DFT results

orthorhombic TaVO₅ (Pmc2₁) (+4.5% equibiaxial strain in (001), other strain components zero) was studied in LAK (remark: doubtful), where its hole conductivity effective mass (directional harmonic mean) equals 5.489 m_0.
tetragonal ordered Ba₀.₅Ca₀.₅AgTeF (P4mm) was studied in mTASK, where its hole conductivity effective mass (directional harmonic mean) equals 0.615 m_0.
Within GGA-PBEsol, orthorhombic Nb₃VO₈F₄ (Pmm2) (lattice fixed to that of TaNb₃O₈F₄) (remark: doubtful) is found to have a hole conductivity effective mass (directional harmonic mean) of 1.711 m_0.
W2S3Se (Cm) (+1.2% biaxial strain in the (100) plane) was studied in rev-vdW-DF2, where its hole conductivity effective mass (directional harmonic mean) equals 0.688 m_0, its E_strain equals 4.245 meV/atom and its average in-plane stress (tensile positive) equals 3.103 GPa.
Within r2SCAN meta-GGA, tetragonal CaSO₄ (I4₁/a) is found to have a hole conductivity effective mass (directional harmonic mean) of 4.600 m_0.
Within MVS, monoclinic CuCdAlTe₃ (Cm) (remark: doubtful) is found to have a hole conductivity effective mass (directional harmonic mean) of 0.403 m_0.
rhombohedral SrSc₂HfO₆ (R-3) was studied in DFT-LDA, where its hole conductivity effective mass (directional harmonic mean) equals 2.742 m_0.
Within r²SCAN+D3(BJ), monoclinic C₁₄H₈Se₂ (P2₁/c) is found to have a hole conductivity effective mass (directional harmonic mean) of 3.369 m_0, a modulus of rigidity (Hill average) of 4.87 GPa, a polycrystalline Young's modulus (Hill) of 12.72 GPa and a Poisson's ratio (Voigt–Reuss–Hill average) of 0.305.
cubic Kr (Im-3m) was studied in r²SCAN+D3(BJ) (remark: doubtful: two programs disagree under rVV10), where its hole conductivity effective mass (directional harmonic mean) equals 2.154 m_0.
tetragonal LiInTe₂ (I-42d) (lattice fixed to that of LiGaTe₂) was studied in GGA-PBEsol, where its hole conductivity effective mass (directional harmonic mean) equals 0.321 m_0.
orthorhombic YCrO₃ (Pnma) (ε_[100] = +1.6%, uniaxial) was studied in vdW-DF (remark: not the ground state), where its hole conductivity effective mass (directional harmonic mean) equals 2.519 m_0 and its largest on-site spin moment equals 2.743 μ_B. Experimentally, unstrained YCrO3 (Pnma) has an ordered moment of 2.96 μB (for Cr, 4.2 K).
rhombohedral ordered Ga₀.₂Sc₀.₈N (R-3m) was studied in r2SCAN meta-GGA, where its hole conductivity effective mass (directional harmonic mean) equals 0.642 m_0.
trigonal ordered CaCd₀.₅Zn₀.₅OS (P3m1) was studied in LDA+U, where its hole conductivity effective mass (directional harmonic mean) equals 0.582 m_0.
C6H16B2Cl4N2 (P-1) was studied in rVV10 (remark: doubtful), where its hole conductivity effective mass (directional harmonic mean) equals 3.147 m_0.
Within r2SCAN meta-GGA, rhombohedral ordered Rb₀.₅K₀.₅ClF₆ (R-3) (-2% equibiaxial strain in (11-20)) is found to have a hole conductivity effective mass (directional harmonic mean) of 5.383 m_0, an E_strain of 3.027 meV/atom and an average in-plane stress (tensile positive) of -1.128 GPa.
Within GGA-PBEsol, orthorhombic YTaN₂O (Pmc2₁) (at a pressure of 10 GPa) (remark: doubtful) is found to have a hole conductivity effective mass (directional harmonic mean) of 0.534 m_0.
Within r2SCAN meta-GGA, tetragonal Li₄Sr₄Bi₃Sb (I4mm) (ε_[100] = -0.75%, uniaxial) is found to have a hole conductivity effective mass (directional harmonic mean) of 0.237 m_0, an E_strain of 0.316 meV/atom and an axial stress under uniaxial loading (tensile positive) of -0.470 GPa.
Within r2SCAN meta-GGA, monoclinic ordered Rb₀.₅K₀.₅Cu₂Cl₂I (Pm) (+1.5% equibiaxial strain in (100)) (remark: doubtful) is found to have a hole conductivity effective mass (directional harmonic mean) of 3.204 m_0.
Within DFT-LDA, monoclinic HgZn₅STe₃Se₂ (Pm) is found to have a hole conductivity effective mass (directional harmonic mean) of 0.137 m_0.
Within MS0, tetragonal SrC₄O₄ (I4₁/amd) (remark: doubtful) is found to have a hole conductivity effective mass (directional harmonic mean) of 3.662 m_0.
Within LAK, a 2D sheet of ordered SnSe₀.₅Te₀.₅ (remark: doubtful: it relaxed to a cell whose proportions differ from the given one's by over 8%) is found to have a hole conductivity effective mass (directional harmonic mean) of 0.718 m_0.
rhombohedral Be₂BO₃H (R-3c) was studied in GGA-PBEsol, where its hole conductivity effective mass (directional harmonic mean) equals 1.439 m_0.
triclinic C₁₄H₁₄I₂N₂OZn (P-1) was studied in r²SCAN+D3(BJ) (remark: doubtful), where its hole conductivity effective mass (directional harmonic mean) equals 2.699 m_0.
Within GGA-PBEsol, orthorhombic Cs₂MnF₄ (Fmmm) (remark: doubtful) is found to have a hole conductivity effective mass (directional harmonic mean) of 6.837 m_0.
Within DFT-LDA, monoclinic Pb₅CdSn₂Te₈ (Cm) is found to have a hole conductivity effective mass (directional harmonic mean) of 0.217 m_0.
C4H6I2N2Zn (Cmcm) (at 2 GPa) was studied in DFT-LDA (remark: doubtful), where its hole conductivity effective mass (directional harmonic mean) equals 0.822 m_0.
Within rSCAN, tetragonal ZrO₂ (shear strain of +0.75% between the [100] and [001] directions) (remark: doubtful) is found to have a hole conductivity effective mass (directional harmonic mean) of 1.535 m_0.
rhombohedral MgZnPbCrO₆ (R3) was studied in r²SCAN+rVV10, where its hole conductivity effective mass (directional harmonic mean) equals 1.229 m_0.
tetragonal RbCuC₂ (P4₂/mmc) was studied in r2SCAN meta-GGA (remark: doubtful), where its hole conductivity effective mass (directional harmonic mean) equals 1.078 m_0.
Within HSE06+D3, monoclinic C₁₀H₈N₂S₂ (P2₁/c) (at a pressure of 4.5 GPa) (remark: doubtful) is found to have a hole conductivity effective mass (directional harmonic mean) of 0.963 m_0.
monoclinic C₂H₉N₄O₄As (Cc) (lattice fixed to that of C₂H₉N₄O₄P) was studied in HSE06+D3 (remark: doubtful), where its hole conductivity effective mass (directional harmonic mean) equals 4.054 m_0.
tetragonal Ca₄Sb₂S (I4/mmm) was studied in DFT-LDA, where its hole conductivity effective mass (directional harmonic mean) equals 0.284 m_0.